DFT results

| Formula | Space group | System | Functional | Surface energy averaged over both terminations [J/m^2] | Half the trace of the mean surface stress tensor (tensile positive) [N/m] |
|---|---|---|---|---|---|
| MoSn2(10-10) | P6222 | terminated by Mo2Sn4 over Sn and, on the other side, terminated by Sn over 2 Sn | r²SCAN | 1.17 | 1.3 |